DFT results

rock salt HfC in Fm-3m, no. 225, dilute Tc solute; r2SCAN; heat of solution of Tc on Hf's site: 1.30 eV; heat of solution of Tc on Hf's site at saturation: 1.43 eV; change of volume by one atom of Tc on Hf's site: -6.1 Å³; binding energy of Tc on Hf's site with a vacancy: 0.90 eV